Calculated properties

rhombohedral Li2MgCoN2 (space group No. 160) / mTASK (remark: not the ground state) / largest local magnetic moment (spin contribution) 2.537 μ_B